PBEsol+D3(BJ) run on Li2CaSe2 [P-3m1] finished: V/N = 19.8 Å³/atom
hybrid DFT (HSE06) run on CuCaTeF [P4/nmm] (remark: without LO-TO splitting) finished: top zone-centre optical mode = 281 cm-1
DFT (PBEsol) run on Tl4CdP4S [R3m], 1 GPa (remark: without LO-TO splitting) finished: top zone-centre optical mode = 312 cm-1
DFT (PBEsol) run on AgLaSrGe [F-43m] (remark: doubtful) finished: DOS within ~0.2 eV of E_F = 0.441 states/eV per atom, avg. Fermi velocity v_F = 3.247 10⁵ m/s, polarization-averaged intraband plasma energy = 2.633 eV, bulk resistivity × MFP, directional mean = 44.49 10⁻¹⁶ Ω m²
DFT (r2SCAN) run on BaSrTaNbO7 [P1] finished: computed band gap E_g = 4.83 eV
hybrid DFT (HSE06) run on RhTa [P4/nmm] (remark: doubtful: it includes the strain energy of another functional's geometry) finished: heat of formation = -0.57 eV atom⁻¹
hybrid DFT (HSE06) run on AgIrHfSc [F-43m] (remark: without LO-TO splitting) finished: top zone-centre optical mode = 230 cm-1
r2SCAN+D4 run on ordered In0.25Al0.25Ga0.5P [Pmm2] finished: V/N = 21.4 Å³/atom
TM run on GaNi2Pt [P4/mmm] finished: heat of formation = -0.42 eV atom⁻¹
GFN1-xTB (tight binding) run on HgPb3Te4 [P4/mmm] finished: lowest zone-centre optic mode frequency (negative when imaginary) = 25.30 cm-1
DFT (PBEsol) run on Mg4ZnCdO6 [C2/m] finished: bulk modulus K = 157 GPa
WC run on AlCu2Co2 [I4/mmm] finished: net magnetic moment μ = 0.25 Bohr magnetons per atom
DFT (r2SCAN) run on GaBr2I [P63/mmc], -1% (11-20) biaxial strain finished: ε_⊥ (normal to the (11-20) plane) = 2.551 %
PET-OMat-S (machine-learned potential) run on Ni2LaSrN2 [P-4m2] finished: lowest zone-centre optic mode frequency (negative when imaginary) = 95.49 cm-1
DFT (r2SCAN) run on Zr3N2 [R-3m], -1.2% uniaxial strain along [1-100] finished: V/N = 14.5 Å³/atom
DFT (LDA) run on Zn2SrP4 [I4/mmm] (remark: doubtful: it includes the strain energy of another functional's geometry) finished: heat of formation = -0.28 eV atom⁻¹
rev-vdW-DF2 run on BaAsF [Cmcm], -1% (001) biaxial strain (remark: doubtful) finished: DOS within ~0.2 eV of E_F = 0.169 states/eV per atom
PET-OMAD-S+D3(BJ) (machine-learned potential) run on NiAs-type MgSe [P63/mmc], +0.75% biaxial strain in the (0001) plane finished: elastic strain energy = 0.986 meV atom⁻¹, mean in-plane stress (negative in compression) = 1.069 GPa
DFT (r2SCAN) run on AlBN2 [Pmc21], -1% (001) biaxial strain finished: elastic strain energy = 3.324 meV atom⁻¹, mean in-plane stress (negative in compression) = -6.253 GPa
DFT (r2SCAN) run on ScYSe2 [Cm] finished: V/N = 22.3 Å³/atom
MACE-MPA-0 (machine-learned potential) run on ordered In0.4Ga0.6Sb0.4As0.6 [Imm2] finished: lowest zone-centre optic mode frequency (negative when imaginary) = 41.37 cm-1
PET-OMAD-S (machine-learned potential) run on half-Heusler SnPdZr finished: heat of formation = -0.83 eV atom⁻¹
hybrid DFT (HSE06) run on Mo2LaSi2C [P4/mmm], +0.8% uniaxial strain parallel to [110] finished: V/N = 16.2 Å³/atom
DFT (PBEsol) run on ordered MgS0.25Te0.75 [P3m1] finished: computed band gap E_g = 1.81 eV
DFT (r2SCAN) run on AuCs3SeS [R3c] finished: static k value = 6.8
DSH run on Bi2PdSrO6 [R3] finished: computed direct band gap = 2.834 eV
hybrid DFT (HSE06) run on ordered In0.2Ga0.8P0.2As0.8 [R3m], 2 GPa finished: computed direct band gap = 1.072 eV
WC run on AuLaOS [Cmme] finished: directionally averaged hole effective mass (harmonic mean) = 0.285 m0
PET-MAD-S 1.6 (machine-learned potential) run on In3NAs2 [P3m1], +1% (10-10) biaxial strain finished: elastic strain energy = 1.939 meV atom⁻¹, mean in-plane stress (negative in compression) = 1.231 GPa
DFT (PBEsol) run on HfV2Rh9 [P-3m1] finished: DOS within ~0.4 eV of E_F = 0.718 states/eV per atom
revTPSS run on InZnZr2 [Cmmm] finished: V/N = 19.6 Å³/atom
hybrid DFT (HSE06) run on CrBiScCuO6 [Cm] finished: V/N = 11.4 Å³/atom